We ran r2SCAN+rVV10 on the reaction [C2H5O]* + MoCl5 → Cl* + [C2H5O]MoCl4 at a full inhibitor layer of ethanol (bound by EtOH + OH* → C2H5O* + H2O; 5.9 per nm²), less one molecule per cell, on amorphous HfO<sub>2</sub> with 6.7×10¹⁴ OH/cm² (1.19 nm² periodic slab model) (remark: not checked against measurements; in the adsorbed product the ligand only bridges to the surface; one patch of a glass that a learned potential made) and found that its energy of the adsorbed products relative to the separated reactants is -2.05 eV. We ran RPBE//rev-vdW-DF2 on SiCl<sub>3</sub>F* → SiCl<sub>2</sub>F* + Cl* on the Si-terminated CoSi<sub>2</sub>(111) surface (remark: not checked against measurements) and found that its reaction energy at infinite separation of the adsorbed species is -0.36 eV.